DFT-PBEsol run on V₂CrMn (P4/mmm), Mo_Mn defect, 1 in every 8 substituted finished: density of states N(E) averaged over approximately EF ± 0.4 eV = 0.674 states/eV per atom
DFT-r2SCAN run on ScZrRh2 (Fm-3m), (110) surface, 11.4 Å film finished: avg. NN distance rNN = 2.740 Å, vertical distance between the film's topmost and bottommost nuclei = 9.492 Å, closest atom–atom distance = 2.624 Å
HISS run on Ag₂ZnF₅ (Cmcm), (0 0 1) face, 5.3 Å thick film finished: calculated bandgap = 0.00 eV
DFT-PBEsol run on cubic perovskite BaMoO₃, Sn_Mo defect, 1 in every 8 substituted finished: density of states N(E) averaged over approximately EF ± 0.4 eV = 0.352 states/eV per atom
DFT-HSE06 run on Pd₈GaTe₂ (P-1), (0 1 0) face, 12.0 Å thick film finished: calculated bandgap = 0.00 eV
DFT-PBEsol run on SrY₄Se₅ (C2/m) finished: lowest zone-center optical phonon frequency (negative if imaginary) = 76.24 1/cm
optB86b-vdW run on CdS (Cm), Hg substituting for Cd (site 6 of 6), 1 in 18 (remark: doubtful: it includes the strain energy of another functional's geometry) finished: energy of substitution = 1.05 eV
SevenNet-l3i5 (machine-learned potential) run on CaAuZnGa₂ (Imm2), neutral V_Ga defect (5-fold site), vs. pure elements, 25 atoms/cell finished: E_form = 0.81 eV
DFT-PBEsol run on stannite-type Cu₂CdSnS₄, Er_Cd defect, 1 in every 4 substituted (remark: doubtful) finished: net spin magnetisation per cell = 2.331 μB, largest local spin magnetic moment μ_spin = 2.406 μB
DFT-PBEsol run on Ti₅FeN₆ (C2/m), (0 1 0) face, 4.5 Å thick film (remark: not the ground state) finished: magnetic moment = 0.27 μB per atom
LAK run on Na₃Ca₂BiO₆ (Fddd), (0 0 1) face, 10.0 Å thick film finished: E_vac − E_VBM = 4.47 eV
DFT-PBEsol run on AuBi (P6₃/mmc), (10-10) face, 4.0 Å thick film finished: surface energy = 0.41 J m-2
DFT-r2SCAN run on Pt₉AlSn₂ (P4/mmm), Co_Pt defect (site 3 of 4), 1 in every 36 substituted finished: lattice parameter a = 3.976 Å, c = 11.93 Å, mean distance between the dopant and its 12 nearest neighbours = 2.798 Å, volume change per atom = -0.385 %
DFT (LDA) run on Cu₄GaP₁₀ (R3m) finished: density of states N(E) averaged over approximately EF ± 0.4 eV = 0.335 states/eV per atom
DFT (LDA) run on SnMoSe₄, Te_Se defect (next to 2 Mo and 1 Sn) in a sheet, 1 in every 24 substituted (remark: doubtful: it includes the strain energy of another functional's geometry) finished: energy of substitution = 0.52 eV
DFT-HSE06 run on zinc blende MgSe (F-43m), Rh_Mg defect, 6.25% Rh doping finished: calculated maximum bandgap in the neighbourhood of the Fermi energy = 2.257 eV, calculated energy gap between occupied and unoccupied states = 2.257 eV, net spin magnetisation per cell = 3 μB, largest local spin magnetic moment μ_spin = 1.939 μB; vs experimental value: undoped MgSe (zinc blende, F-43m): band gap = 4.05 eV (300 K)
DFT-PBEsol run on YScCSe (P6₃mc), (11-20) face, 5.4 Å thick film finished: E_vac − E_VBM = 3.71 eV
DFT-PBEsol run on Pd2InAl, (110) film, about 9 Å thick finished: WF = 4.67 eV
rVV10 run on ZrSn₂SSe₅ (Cm), freestanding sheet, 1 layer thick finished: E_vac − E_VBM = 6.04 eV
PET-OMat-S (machine-learned potential) run on Co₂Pt₄Ni₃ (C2/m) finished: ΔHf = -0.09 eV/atom
DFT-PBEsol run on ScHf₂Co₄Si₄ (C2/m), Ti_Hf defect, 1 in every 6 substituted finished: energy of substitution = 0.19 eV
vdW-DF-cx run on chalcopyrite MgSiP2 (I-42d), Ta substituting for Mg, 1 in 10 finished: net spin magnetisation per cell = 1.073 μB, largest local spin magnetic moment μ_spin = 0.601 μB
DFT-PBEsol run on Pd₇AgSe₂ (I4/mmm), neutral V_Se defect, supercell size: 30 atoms (remark: doubtful: the average over energy may be far from the value at the Fermi level itself, and can even change the other way) finished: density of states N(E) averaged over approximately EF ± 0.4 eV = 0.635 states/eV per atom
DFT-PBEsol run on Tl₄CdHgSi₂Te₈ (P-42m) finished: mean atomic volume = 30.3 Å³ per atom
SCAN run on GaAlB₂As₄ (Amm2), Pb_Ga defect, 1 in every 4 substituted (remark: doubtful: it includes the strain energy of another functional's geometry) finished: energy of substitution = 2.69 eV
PET-OMat-S (machine-learned potential) run on TaNbO₅ (P2/m), neutral Nbᵢ defect, vs. pure elements, 28 atoms/cell finished: E_form = 0.71 eV
PBEsol+DMFT run on Zr₂NbIn (P4/mmm), (1 1 0) face, 5.0 Å thick film finished: highest long-lived on-site d-electron moment in the paramagnetic (PM) phase = 0.171 μB, maximum instantaneous local moment of a d shell = 1.783 μB, mass enhancement m*/m = 1.050
DFT-HSE06 run on CoPt7 (Fm-3m), Ir substituting for Co, 1 in 4 (remark: doubtful) finished: net spin magnetisation per cell = 21.75 μB
DFT-PBEsol run on Nb₃MnS₆ (P6₃22), Cu_Mn defect, 1 in every 4 substituted finished: energy of substitution = 0.88 eV
DFT-PBEsol run on V₅PtC₂ (Immm) finished: density of states N(E) averaged over approximately EF ± 0.4 eV = 0.867 states/eV per atom, Hill shear modulus = 90.43 GPa, VRH-averaged elastic modulus E = 243.3 GPa, Poisson's ratio (Voigt–Reuss–Hill average) = 0.345, longitudinal sound speed in the polycrystalline material = 6.602 km/s, polycrystalline transverse sound velocity = 3.209 km/s
PBEsol+DMFT run on Ti₄MnCu (P4/mmm), neutral V_Ti defect (13-fold site), supercell size: 24 atoms finished: highest long-lived on-site d-electron moment in the paramagnetic (PM) phase = 1.881 μB, maximum instantaneous local moment of a d shell = 2.640 μB
DFT-r2SCAN run on Ag3PSe4 (Pmn21) finished: lattice parameter a = 7.961 Å, length of lattice vector b = 7.341 Å, c = 6.674 Å